Task: estimate the DFT-r2SCAN result for S on C's site next to Sc on Si's site in 4H-SiC (space group P63mc) (4H polytype, charge +1, on the C site with 4 Si at 1.89 Å and the Si site with 4 C at 1.88 to 1.89 Å) (remark: such values missed their lab check).
Answer: initial-state C 1s binding-energy shift from the perfect crystal (mean over 3 atoms 2.4 Å from the defect's centre) -0.63 eV, initial-state Si 2p binding-energy shift from the perfect crystal (mean over 3 atoms 2.9 Å from the defect's centre) 0.97 eV, initial-state C 1s binding-energy shift from the perfect crystal (mean over 4 atoms 3.4 Å from the defect's centre) 0.54 eV, initial-state C 1s binding-energy shift from the perfect crystal (one atom 3.6 Å from the defect's centre) 1.05 eV, initial-state Si 2p binding-energy shift from the perfect crystal (mean over 3 atoms 3.7 Å from the defect's centre) 0.23 eV and initial-state Si 2p binding-energy shift from the perfect crystal (one atom 4.5 Å from the defect's centre) 0.65 eV